{"compound": "copper mercury aluminum telluride (CuHg2AlTe4)", "space_group": "I-42m, No. 121", "system": "(001)-oriented surface", "method": "r2SCAN meta-GGA", "surface energy [J m-2]": 0.2}
{"compound": "hafnium nitride (Hf4N3)", "space_group": "R3m, No. 160", "method": "r2SCAN meta-GGA", "surface formation energy of the most favourable termination of the easiest face at the N-rich extreme [J m-2]": 2.42}
{"compound": "zinc iron chromium oxide (Zn2Fe3CrO8)", "space_group": "R-3m, No. 166", "system": "(02-21)-oriented surface", "method": "r2SCAN+U", "remark": "may be polar", "surface energy [J m-2]": 1.5}
{"compound": "dysprosium copper tin selenide (Dy3CuSnSe7)", "space_group": "P63, No. 173", "system": "(10-11)-oriented surface", "method": "r2SCAN+rVV10", "remark": "may be polar", "surface energy [J m-2]": 0.8}
{"compound": "Sc-Zr-Bi compound ScZr2Bi", "space_group": "I-4, No. 82", "method": "r2SCAN meta-GGA", "atomic volume [Å^3/atom]": 24}
{"compound": "silver osmium bromide (Ag2OsBr6)", "space_group": "R-3, No. 148", "method": "r2SCAN+rVV10", "D_calc [g/cm^3]": 6.23, "energy relative to competing phases [meV atom⁻¹]": 2, "cohesive energy per atom [eV atom⁻¹]": 2.96}
{"compound": "Sr-Au-Bi compound Sr2AuBi", "space_group": "Fm-3m, No. 225", "system": "start: r²SCAN", "method": "G0W0 from r2SCAN", "lowest direct Eg^QP (G0W0 from r2SCAN) [eV]": 0.84, "offset of the smallest direct gap above the band gap in G0W0 starting from r2SCAN [eV]": 0.00}
{"compound": "MgCdGe2P4", "space_group": "I-4, No. 82", "method": "r2SCAN+rVV10", "D_calc [g/cm^3]": 3.83, "energy relative to competing phases [meV atom⁻¹]": 5, "cohesive energy per atom [eV atom⁻¹]": 3.46}
{"compound": "CoAl7Si8O28", "space_group": "P1", "method": "r2SCAN meta-GGA", "remark": "the magnetic order is undecided", "net spin moment [μ_B/atom]": 0.1}
{"compound": "CaCu5In", "space_group": "R-3m", "method": "r2SCAN meta-GGA", "atomic volume [Å^3/atom]": 15}
{"compound": "Mg8Cd8O15Se", "space_group": "P1", "method": "r2SCANh", "calculated band gap [eV]": 2.4}
{"compound": "Ba5Bi3O", "space_group": "I4/mcm", "method": "r2SCAN meta-GGA", "D_calc [g/cm^3]": 6.25, "energy relative to competing phases [meV atom⁻¹]": 3, "cohesive energy per atom [eV atom⁻¹]": 3.78}
{"compound": "β-PbO", "space_group": "Pbcm, No. 57", "method": "optB86b-vdW", "formation energy [eV atom⁻¹]": -1.2, "lab value": "formation enthalpy -52.07 kcal/mol (yellow, I)"}
{"compound": "NaLiMn2Fe4(PO4)6", "space_group": "P1", "method": "r2SCAN+U", "bulk modulus K [GPa]": 100}
{"compound": "Cu2GeSe2S", "space_group": "Cc, No. 9", "method": "r2SCAN meta-GGA", "calculated band gap [eV]": 0.1}
{"compound": "MgBeSn2As4", "space_group": "I-4", "system": "Ga on Sn's site", "method": "a hydrogen-like model (on r2SCAN+rVV10's band mass)", "remark": "a hydrogen-like estimate", "distance of the deepest charge transition level from the closer band edge [eV]": 0.04, "gallium acceptor depth relative to the valence band edge [eV]": 0.04}